Simulation summary

Mg15Mn (P-6m2); r²SCAN; principal EFG component V$_{zz}$ at the Mn site: -0.21 ×10²¹ V/m²; asymmetry parameter of the electric field gradient at Mn: 0.00; size of the Mn NMR quadrupolar coupling C$_{Q}$: 1.66 MHz; Mn NQR frequency ν$_{NQR}$ (highest line): 0.497 MHz
TlBiW$_{2}$O$_{8}$ (C2/c); r²SCAN; principal EFG component V$_{zz}$ at the Tl site: 2.19 ×10²¹ V/m²; asymmetry parameter of the electric field gradient at Tl: 0.55; principal EFG component V$_{zz}$ at the Bi site: 13.5 ×10²¹ V/m²; asymmetry parameter of the electric field gradient at Bi: 0.04; size of the Bi NMR quadrupolar coupling C$_{Q}$: 138 MHz; Bi NQR frequency ν$_{NQR}$ (highest line): 23.0 MHz